Simulation summary

θ-aluminum(III) oxide [C2/m], N–vacancy defect pair (N_{O}–Vac_{O}), charge 0, spin 1/2, on the O site with 3 Al at a mean 1.83 Å and the O site with 4 Al at a mean 1.93 Å, about Cs symmetry, nucleus: Al with 3 O at 1.75 to 1.78 Å, with the most spin by DD-PBE0 on HSE06 geometries (remark: this charge is never the stable one) -> aluminum-27 nuclear quadrupole coupling eQV_zz/h 6.91 MHz, N↑ − N↓ in the atom's Voronoi cell 0.483 electrons
amorphous Si2N2O terminated with 1.7 NH2, 3.4 OH and 3.4 NH groups per nm², etch step (*NH)(*O)SiF2 + HF(g) + HF(g) → (*NH)SiF3 + *OH + HF(g) (HF breaking the Si-O back bond, with a second HF as the proton's relay; once the site has reacted with 1 HF), at the Si that starts bonded to F at 1.58, F at 1.60, O at 1.62 and N at 1.68 Å, whose 1.62 Å bond breaks, 1.18 nm² cell by HSE06-D3(BJ)//r2SCAN+rVV10 (remark: one patch of a glass that a learned potential made; one site of one small amorphous model; the surface is metastable, as it has a lower form) -> calculated energy gap E_g of the thin slab with its surface states prior to the reaction 5.13 eV, pre-reaction highest occupied energy level of the slab with respect to vacuum -6.18 eV, vacuum-referenced lowest unoccupied eigenvalue of the slab prior to the step -1.05 eV
bare wurtzite ZnO(10-10), reaction SiH2Cl2 → SiH2Cl* + Cl* (dissociative adsorption), 1.34 nm² cell by HSE06-D3(BJ)//r2SCAN+rVV10 (remark: not checked against measurements) -> energy of reaction from the separated reactants to the product, minimized over the sites tried -2.81 eV
m-hafnium(IV) oxide, Lu–Ti defect pair (Lu_{Hf}–Ti_{Hf}), charge 0, spin 1/2, about C1 symmetry, nucleus: O with 1 Ti at 2.08 Å and 2 Hf at 2.23 to 2.27 Å, with the most spin by DD-PBE0 on HSE06 geometries -> a_iso(¹⁷O) -45.8 MHz, anisotropic ¹⁷O hyperfine coupling constant b (A∥ = a + 2b) -120 MHz, nuclear quadrupole coupling constant of ¹⁷O -13.5 MHz, N↑ − N↓ in the atom's Voronoi cell 0.808 electrons
amorphous oxide of Ga and Zn in the atomic ratio 5:1, Ga atom (bonded to 5 O; 3.61 Å from the defect) at interstitial H (charge -1; as H on metal; nearest metals Ga at 1.6 Å, Ga at 2.3 Å, Ga at 2.6 Å, Ga at 3.0 Å and Ga at 3.2 Å) by HSE06 on r2SCAN geometries (remark: such values missed their lab check; a learned potential made the glass; usually not the lowest form at this charge) -> ⁷¹Ga quadrupolar coupling constant C_Q 15.0 MHz
NiCl2(10-14) carrying one additional NiCl2 formula unit, reaction Ni(Me2amd)* + Cl* → NiCl(Me2amd)(g) (Me2amd = N,N'-dimethylacetamidinate) at the added Ni atom (originally bonded to 4 Cl), 1.44 nm² cell by r2SCAN+rVV10 (remark: not checked against measurements) -> desorption energy of the volatile etch product 2.31 eV
a-InGaZnO (In:Ga:Zn = 10:1:1), In atom (bonded to 6 O; 3.68 Å from the defect) at interstitial H (charge -1; as H on metal; nearest metals In at 1.7 Å, In at 2.0 Å, In at 3.1 Å, In at 3.5 Å and Ga at 3.7 Å) by LAK on r2SCAN geometries (remark: such values missed their lab check, which had only other elements; a learned potential made the glass; usually not the lowest form at this charge) -> ¹¹⁵In quadrupole coupling C_Q (eQV_zz/h) 174 MHz
Pca2₁ HfO2 with Ca on 3.12% and Ta on 6.25% of the cation sites, stress-free, one quasi-random Hf29Ta2CaO64 cell by r2SCAN+rVV10 -> mean static dielectric constant at fixed strain 21.5, static dielectric constant along the long a axis at fixed strain 19.2, ε_b at fixed strain (static) 23.6, static dielectric constant parallel to the polarization axis c at constant strain 21.6
β-gallium sesquioxide, Tc replacing Ga, charge +2, spin 1, on the Ga site with 6 O at a mean 2.00 Å, about C1 symmetry, nucleus: Ga with 6 O at 1.91 to 2.18 Å, 3.17 Å from the atom with the most spin by r2SCAN on HSE06 geometries -> e²qQ/h for ⁶⁹Ga 12.4 MHz, N↑ − N↓ in the atom's Voronoi cell 0.007 electrons
rocksalt magnesium monoxide, Rh replacing Mg, net spin 1 μB at charge +2 and 0 μB at charge +1 by DD-r2SCAN (remark: such values missed their lab check) -> structural relaxation energy of the q = +2 state from the atomic positions of the q = +1 state 1.10 eV, Huang–Rhys factor in charge state +2, starting from the geometry of charge state +1 14, effective phonon energy ħΩ in charge state +2, along the +2/+1 configuration coordinate 77 meV, structural relaxation energy of the q = +1 state from the atomic positions of the q = +2 state 1.14 eV, Huang–Rhys factor in charge state +1, starting from the geometry of charge state +2 14, effective phonon energy ħΩ in charge state +1, along the +2/+1 configuration coordinate 76 meV
the reaction O2* → 2 O* on Al/Cu-terminated η2-CuAl(001) (axes b < c < a) by RPBE//rev-vdW-DF2 (remark: the saddle has no imaginary mode on a rigid slab; it probably has a faster way to split; the saddle is mainly another motion than the bond's breaking) -> barrier height from the adsorbed reactant to the transition state 0.05 eV, E_TS − E(gas-phase reactant) -2.76 eV
bare AlN(10-10), ordered monolayer of the sulfonic acid C18H38O3S (R-SO3H → RSO3* + H*, R = octadecyl, H* on a surface anion), 2.59 molecules per nm², 2 per cell by BEEF-vdW on rev-vdW-DF2 geometries (remark: this kind of calculation missed its lab check; such changes were mostly too negative) -> coating-induced vacuum level shift without band bending -0.23 eV
amorphous Si3N4 with 4.3 NH2 and 4.3 NH per nm², etch step (*N)3Si(OH) + H2O(g) → (*N)2Si(OH)2 + *NH (H2O breaking the Si-N back bond, with a neighbouring group of the surface as the proton's relay), at the Si that starts bonded to O at 1.65, N at 1.73, N at 1.78 and N at 1.79 Å, whose 1.73 Å bond breaks, 1.16 nm² cell by rev-vdW-DF2//r2SCAN+rVV10 (remark: not checked against measurements; one patch of a glass that a learned potential made; one site of one small amorphous model; the surface is metastable, as it has a lower form) -> energy change on adsorption of the intact reactant (negative if bound) -0.81 eV, relative energy of the product at the best site found (separated reactants as zero) -1.52 eV
diamond-cubic germanium, P–vacancy pair (P_{Ge}–Vac_{Ge}), at the measured lattice, charge 0, spin 1/2, about Cs symmetry, nucleus: Ge with 4 Ge at 2.45 to 2.46 Å, 4.16 Å from the atom with the most spin by DD-PBE0 on HSE06 geometries (remark: probably depends on the cell's size; sensitive to the k-mesh) -> N↑ − N↓ in the atom's Voronoi cell 0.032 electrons
amorphous oxide of Ga and Zn in the atomic ratio 1:1, Zn atom (bonded to 4 O; 3.23 Å from the defect) at an O vacancy (charge +2; the missing O was bonded to 2 Ga and 1 Zn; nearest metals Ga at 2.0 Å, Ga at 2.1 Å, Zn at 2.1 Å, Ga at 2.2 Å and Ga at 3.2 Å) by DFT (r2SCAN) (remark: such values missed their lab check; a learned potential made the glass; includes a lasting rearrangement of the glass) -> ⁶⁷Zn quadrupolar coupling constant C_Q -22.4 MHz, η_Q 0.37
gas-phase protolysis Ru(CH3)Cp(CO)2 + HCOOH → Ru(HCOO)Cp(CO)2 + CH4 by ωB97X-D3(BJ) -> entropy change at 298 K and 1 bar from the separated reactants to the singlet activated complex of step 1 of 2 -163.7 J/(mol K), zero-point energy contribution to the transition-state enthalpy relative to the separated reactants (singlet pathway, step 1 of 2) -10.7 kJ mol⁻¹
amorphous oxide of In and Ga in the atomic ratio 2:1, Ga atom (bonded to 4 O; 2.32 Å from the defect) at interstitial H (charge -1; as H on metal; nearest metals In at 1.9 Å, In at 1.9 Å, Ga at 2.3 Å, In at 3.2 Å and Ga at 3.3 Å) by DFT (r2SCAN) (remark: such values missed their lab check; a learned potential made the glass; usually not the lowest form at this charge; the sign means little, as η is near 1) -> ⁷¹Ga quadrupolar coupling constant C_Q 13.1 MHz, η_Q 0.97
HF* decomposition to F* + H* on Si-terminated HfSi(210) (axis convention b < c < a) by RPBE//rev-vdW-DF2 (remark: not checked against measurements) -> reaction energy with each species adsorbed separately -1.29 eV
initially bare Si(100), with buckled dimers (p(2×2)), after adding 8.5 F per nm², one impact of a neutral 25 eV Ar atom, incident along the normal, on a line that passes 0.78 Å from F 1.4 Å above the top and 0.24 Å from Si 0.1 Å below the top, slab at 0 K, at the moment of the greatest force on the projectile by PBEsol on r2SCAN geometries (remark: not checked against measurements; one trajectory, not a mean) -> potential energy referenced to the undisturbed surface and a distant projectile 6.98 eV
(Ba, W):Hf0.5Zr0.5O2, antipolar orthorhombic Pbca, Ba/(all cations) = 3.12%, W/(all cations) = 3.12%, stress-free, one quasi-random Hf15Zr15BaWO64 cell by DFT-LDA (remark: not checked against measurements) -> energy referenced to the polar Pca21 structure -20.9 meV per formula unit
nonpolar orthorhombic Pbcn Hf0.5Zr0.5O2 co-doped with 6.25% La on the cation sublattice and 3.12% H on the anion sublattice, stress-free, one quasi-random Hf15Zr15La2O62H2 cell by HSE06 on r2SCAN+rVV10 geometries (remark: not checked against measurements) -> calculated electronic band gap (counting any defect levels) 5.9 eV
a-InGaZnO (In:Ga:Zn = 3:1:1), O atom (bonded to 2 In and 2 Zn; 3.83 Å from the defect) at interstitial H (charge +1; as a hydroxyl; nearest metals In at 2.4 Å, Zn at 2.5 Å, Zn at 2.6 Å, In at 2.6 Å and In at 2.6 Å) by LAK on r2SCAN geometries (remark: such values missed their lab check; a learned potential made the glass) -> nuclear quadrupole coupling constant C_Q of ¹⁷O 2.22 MHz
Ca-doped monoclinic ZrO2 (P21/c) with 3.12% of cation sites doped, charge-compensating O vacancies on 1.56% of O sites and uncompensated O vacancies on a further 3.12%, stress-free, one quasi-random Zr31CaO61 cell by DFT (PBEsol) (remark: not checked against measurements; a structure wasn't relaxed in its final electronic state; sensitive to the k-mesh or electronic state) -> energy referenced to the polar Pca21 structure -41.1 meV per formula unit
the aqueous cleavage of the Hf-N bond of Hf(OH)3-NHHf(OH)3 (a cluster model of the oxidised surface of a nitride of Hf) by HF with H3O⁺, 3 further explicit waters, etchant at 1 mol/L, its parts already together, a path on which the metal first binds the new group by LC-ωPBE-D3(BJ)/SMD//B3LYP-D4 (remark: this method missed its lab check; the change with temperature is unreliable; the metal has fewer neighbors than in many solids, so may react far more easily than its film; the metal may hold too few waters; ωB97M-V's barriers on metals are below measured ones; forms with a further bridge, which can be much lower, were left out) -> per-bond log10 TST rate (rate in s⁻¹) for 1 M preassociated etchant at T = 80 °C 3.4
product complex of the gas-phase reaction Hf(N(CH3)2)3Cp + SiH(NH2)3 → HfH(N(CH3)2)3 + Si(NH2)3(cyclo[CHCHCHCHCH]), singlet; second reactant: a molecular model of a hydride on nitride; surface modeled: silicon nitride by r2SCAN-D4//ωB97X-D3(BJ) (remark: not checked against measurements) -> H_rel (298 K, separated reactants as zero) 70.2 kJ mol⁻¹
bare anatase TiO2(001), etch step CHF3(g) → CF2 (near the surface, with no covalent bond to it) + F (on 1 Ti) + H (on 1 O), with the surface's Ti-O parted (CHF3 breaking its C-F bond), 1.28 nm² cell by ωB97M-V//r2SCAN+rVV10 (remark: not checked against measurements; a higher saddle may lie on the way; other bonds change too; the saddle covers only a later part of the step; the saddle covers only part of the step; the surface is metastable, as it has a lower form) -> backward reaction barrier 0.40 eV
V_O+H near the SiO2/Si0.75Ge0.25(001) interface, with the Si0.75Ge0.25 strained to Si, 0.4 Å into the amorphous SiO2 from interface 1 by hybrid DFT (HSE06) (remark: one site in one model; its depth differs with its charge; not checked against measurements) -> binding energy E_b referenced to an isolated H atom, positive for a bound state, with the defect charge unchanged at 0 1.38 eV, energy gain on capture of a neutral H atom from vacuum (Fermi level at the centre of the Si0.75Ge0.25 gap, positive if exothermic) 1.38 eV, H removal energy referenced to the free atom at E_F = E_v + E_g of Si0.75Ge0.25 (positive if bound) 1.38 eV
aqueous-phase hydrolysis of the W-O linkage by H3O⁺ in the WO2(OH)-OWO2OH cluster representing WO3, 1 further explicit water, etchant at 1 mol/L, hydrolysis by ωB97M-V/SMD//B3LYP-D4 (remark: this method missed its lab check; includes the metal's uptake of water; the metal may hold too few waters; with so few waters the separated reactants lie too high, so the etchant seems too reactive; forms with a further bridge, which can be much lower, were left out) -> reactant complex (RC) electronic energy relative to infinitely separated reactants -68.3 kJ mol⁻¹, electronic energy of the W–O bond-breaking TS with respect to the isolated reactants -25.0 kJ mol⁻¹, product complex (PC) electronic energy relative to infinitely separated reactants -15.8 kJ mol⁻¹
amorphous Ti54Si36C10, melt-quenched, atoms at rest by LDA + Kubo-Greenwood on PBEsol geometries (remark: the same calculation in r2SCAN missed its lab check on glasses; some light atoms bonded to each other; a learned potential made the glass) -> residual resistivity 202 micro-ohm cm
N/Rh(111) with 12.1 N atoms nm⁻² adsorbed on the originally clean surface, reaction 1/2 N2(g) → N(surface), 0.75 nm² cell by r2SCAN+rVV10 (remark: this method missed its lab check; a rebuilt layer, which a real surface needn't reach; r2SCAN+rVV10's magnetism here may be an artefact) -> average ΔE of reaction over the coverage range from zero to the present coverage 0.23 eV, mean differential reaction energy over the coverage step from 8.0 per nm² to this coverage 0.89 eV
cyclo[CH(SiI)CHCHCHCH]* on Si-terminated Mo5Si3(110) by rev-vdW-DF2 (remark: a bond is so stretched that an adsorbate may be little more than its pieces) -> longest carbon-carbon bond length in the adsorbate 1.57 Å
amorphous oxide of In and Ga in the atomic ratio 1:5, Ga atom (bonded to 5 O; to 6 O without the defect; 1.96 Å from the defect) at an O vacancy (charge 0; the missing O was bonded to 3 Ga; nearest metals Ga at 1.5 Å, Ga at 2.0 Å, Ga at 2.1 Å, In at 3.5 Å and Ga at 3.7 Å) by HSE06 on r2SCAN geometries (remark: such values missed their lab check; a learned potential made the glass) -> ⁷¹Ga quadrupolar coupling constant C_Q 11.8 MHz